Calculated properties

Compound, Space group, Case, Theory, Remark, Result
Sn2GeTe3, P3m1, -, r2SCAN+rVV10, -, bulk modulus 36 GPa
half-Heusler IrTaGe, -, "temperature: 300, grain: 20, mass of: Ta, mass: 51.0", "Boltzmann equation in r2SCAN+rVV10, with Ta's mass set to 51", -, "mean lattice thermal conductivity at 300 K by the Boltzmann equation in r2SCAN, with one element's mass changed 45.42 W/(m K); lattice thermal conductivity in its best direction at 300 K by the Boltzmann equation in r2SCAN, with one element's mass changed 45.42 W/(m K); lattice thermal conductivity in its worst direction at 300 K by the Boltzmann equation in r2SCAN, with one element's mass changed 45.42 W/(m K); ratio of the best direction's lattice thermal conductivity to the worst's at 300 K by the Boltzmann equation in r2SCAN, with one element's mass changed 1.00; mean lattice thermal conductivity with one isotope of each element at 300 K by the Boltzmann equation in r2SCAN, with one element's mass changed 46.51 W/(m K); mean width of the phonons, as a share of their frequency, at 300 K by the Boltzmann equation in r2SCAN, with one element's mass changed 0.33 %"
ordered TaGe₀.₂₅Si₁.₇₅, P3₂12, -, r2SCAN, -, formation energy -0.42 eV per atom
GaHg₂Ag₂AsSe₆, Cm, -, r2SCAN, -, magnetic moment 0.00 μB per atom
PtZn4, Im-3m, (111) surface, r2SCAN, -, work function 4.19 eV
Be₃Zn₄MgTe₈, P1, -, r2SCAN, -, bulk modulus 51 GPa
YGaSe3, R3m, -, r2SCAN, -, electronic permittivity by r2SCAN 7.31
AuBr, P4₂/ncm, -, HSEsol, -, calculated band gap 2.70 eV
PtNiCoSi₆, Imm2, spin-orbit: if heavy, "the Boltzmann equation for a metal (on r2SCAN's electron-phonon coupling, with PBEsol's spin-orbit correction)", -, "phonon-limited resistivity at 300 K in r2SCAN, with any correction for spin-orbit coupling 9.40 μΩ cm; phonon-limited resistivity at 300 K along the best direction in r2SCAN, with any correction for spin-orbit coupling 8.78 μΩ cm; ratio of the highest to the lowest resistivity by direction in r2SCAN, with any correction for spin-orbit coupling 1.13; mean free path of electrons at 300 K 24.2 nm; Drude lifetime of the electrons at 300 K in r2SCAN, with any correction for spin-orbit coupling 23.9 fs; resistivity at 300 K of a square wire 8 nm wide in r2SCAN, with any correction for spin-orbit coupling 33.8 μΩ cm"
Sc₃ON, Fddd, -, r2SCAN, -, bulk modulus 138 GPa
ordered ZnHf₀.₅Ti₀.₅N₂, Pc, -, DD-RSH-CAM with spin-orbit coupling, -, calculated excess of the least direct gap over the band gap by DD-RSH-CAM 0.00 eV
YAs (10-11) surface, P-6m2, -, r2SCAN, -, surface energy 1.06 J/m²
AlTiNbO6, P42nm, -, HSE06, -, magnetic moment 0.00 μB per atom
CaSiTeO6, P6322, (10-13) surface, r2SCAN, may be polar, surface energy 1.31 J/m²
HoScB4, P6/mmm, -, r2SCAN, -, phonon-limited resistivity at 300 K along the best direction in r2SCAN 11.64 μΩ cm; ratio of the highest to the lowest resistivity by direction in r2SCAN 1.07; phonon-limited resistivity at 77 K by Ziman's formula in r2SCAN 0.83 μΩ cm; rise of the phonon-limited resistivity with temperature at 300 K 0.503 % per K; Drude lifetime of the electrons at 300 K in r2SCAN 14.2 fs; plasma energy in r2SCAN 5.38 eV
PbGe2Te4, R-3m, -, rev-vdW-DF2, -, formation energy -0.09 eV per atom